First-principles data

Compound	System	Method	Remark	Result
amorphous Ga-Zn mixed oxide with a molar Ga-to-Zn ratio of 5:1	Ga atom (bonded to 5 O; 3.81 Å from the defect) at interstitial H (charge -1; as H on metal; nearest metals Ga at 1.6 Å, Ga at 2.4 Å, Ga at 2.9 Å, Ga at 3.0 Å and Zn at 3.1 Å)	LAK on r2SCAN geometries	such values missed their lab check; a learned potential made the glass; usually not the lowest form at this charge	quadrupole coupling C_Q of ⁷¹Ga 25.8 MHz
Rh(hfac)(CO)2 adsorbed on Rh(111)	hfac: hexafluoroacetylacetonate	rev-vdW-DF2	this method missed its lab check on binding energies	harmonic free energy of adsorption at 10 Pa (200 °C) -1.90 eV; harmonic free energy of adsorption at 10 Pa (300 °C) -1.58 eV; harmonic free energy of adsorption at 10 Pa (400 °C) -1.26 eV